Calculated properties

* wurtz-stannite Li2CdGeS4: HSE06 computed minimum direct band gap 3.50 eV; vs experimental value: band gap 3.1 eV
* hexagonal Hf5Ge3 in P6_3/mcm: r²SCAN+rVV10 bulk elastic modulus 144 GPa
* orthorhombic Ti2NbC3 in Pnma, Cl at infinite dilution: PBEsol solution energy of Cl on the C site -0.12 eV, heat of solution of chlorine on the carbon sublattice at the solubility limit 2.03 eV, ΔV per Cl-for-C substitution 9.9 Å3
* triclinic SbPO2F6(2-21) surface in P-1: r²SCAN+rVV10 γ_surf 0.1 J/m²
* Hf2NbC2 in C2/c, (10-1) surface: r2SCAN electron work function 3.6 eV
* triclinic calcium pyrovanadate in P-1: HSEsol total magnetic moment per atom 0.0 Bohr magnetons per atom
* orthorhombic MoTeSe in Pnma: r²SCAN+rVV10, harmonic lowest optical phonon frequency ω_opt(Γ) in r2SCAN (< 0 if imaginary) 22 1/cm, highest q = 0 phonon frequency from the analytic part of the r2SCAN dynamical matrix 325 1/cm, minimum r2SCAN phonon frequency at cell-doubling zone-boundary points (negative if imaginary) 15 1/cm, largest imaginary phonon frequency (r2SCAN, given as negative, 0 if none) 0 1/cm, ω_max (r2SCAN) 325 1/cm, phonon DOS centroid (r2SCAN) 180 1/cm
* orthorhombic GaAlAsP in I2_12_12_1: HSE06 computed minimum direct band gap 2.21 eV, mass per unit volume 3.89 g/cm^3, E_compound − E_competing phases 21 meV/atom